First-principles data

LaMoN3 (Pbcm) by r2SCAN meta-GGA -> theoretical density 6.19 g/cm^3, formation energy ΔEcp relative to the most competing phases 66 meV atom⁻¹, cohesive energy 5.82 eV/atom
Hf2SiTe2 (R3m) by r2SCAN+rVV10 -> theoretical density 8.17 g/cm^3, cohesive energy 5.41 eV/atom, density of states at the Fermi energy 0.24 per eV per atom
Cs2Te3 (Cmc2_1) by HSE06 hybrid DFT -> calculated band-gap energy 1.20 eV
LaCuSeS (P1) by HSE06 hybrid DFT -> calculated band-gap energy 1.81 eV
MoMnP (P-62m), j: 0.84, double counting: fixed, kelvin: 600 by PBEsol+DMFT at 600 K with J = 0.84 eV and a fixed double counting -> smaller of the magnetic-ion shares of the valence and conduction band edge states in DMFT, taken as 0 when no gap exists or a wide band sets it 0.0 %
TaNiP (P-62m) by r2SCAN meta-GGA -> net magnetic moment μ 0.00 μB per atom
ZrAs2S5 (C2), nonmagnetic calculation by vdW-DF-cx -> theoretical density 3.74 g/cm^3
K2BaAu3Bi3 (P6_3/mcm) by r2SCAN meta-GGA -> atomic volume 33.7 Å³ per atom
rutile-type rhenium dioxide by r2SCAN meta-GGA -> net magnetic moment μ 0.00 μB per atom
arsenic(III) telluride (C2/m) by rev-vdW-DF2 -> net magnetic moment μ 0.00 μB per atom
Ca2ZnMoO6 (R3) by r2SCAN meta-GGA -> E_f -2.53 eV/atom
manganese bismuth (P6_3/mmc) by GGA-PBE -> highest magnetic moment on any atom 3.59 Bohr magnetons, saturation magnetization 0.88 T, magnitude of the spin polarisation of the Fermi-level density of states 1 %, energy of the lowest non-ferromagnetic order relative to the ferromagnetic state 82 meV per magnetic atom [lab value: ordered moment 3.8 μB (powder, for Mn, 293 K, form factor extrapolated to H = 0, neutron diffraction), saturation magnetisation 0.779 T (NiAs type, 290 K)]
MgMnTi2O6 (R3) by r2SCAN+U -> theoretical density 4.25 g/cm^3, formation energy ΔEcp relative to the most competing phases 3 meV atom⁻¹
rubidium hydroxide (Cmc2_1) by HSE06 hybrid DFT -> calculated direct band gap 5.17 eV, theoretical density 3.48 g/cm^3, formation energy ΔEcp relative to the most competing phases -191 meV atom⁻¹ [lab value: RbOH (orthorhombic): density 3.2 g/cm³ (298 K)]
barium iodide (Pnma) by GGA-PBE -> atomic volume 59.4 Å³ per atom
K2CrHCl4 (P4/mmm) by r2SCAN+U -> net magnetic moment μ 0.00 μB per atom
SnB6O4N4 (P1) by r2SCAN meta-GGA -> net magnetic moment μ 0.00 μB per atom
Cd3ZnS4 (P-43m) by a fit to the RPA's screening (on r2SCAN's bands) -> screening wave vector 1.24 Å⁻¹
HfNi4B (P6/mmm) by r2SCAN meta-GGA -> shear elastic modulus 99 GPa, Young's modulus of elasticity 258 GPa
NdAgSe2 (P-421m) by r2SCAN+rVV10 -> theoretical density 6.50 g/cm^3, formation energy ΔEcp relative to the most competing phases 28 meV atom⁻¹
MgAgGe (F-43m), no spin by GGA-PBE -> shear elastic modulus 15 GPa, Young's modulus of elasticity 43 GPa
Cs2MnPdF6 (Fm-3m) by r2SCAN+U -> highest magnetic moment on any atom 4.15 Bohr magnetons, saturation magnetization 0.21 T, energy of the lowest non-ferromagnetic order relative to the ferromagnetic state 49 meV per magnetic atom
BaFe2Se4 (I-4) by r2SCAN+rVV10 -> atomic volume 29.0 Å³ per atom
TlGeTe3 (R-3) by HSE06 hybrid DFT -> calculated band-gap energy 0.14 eV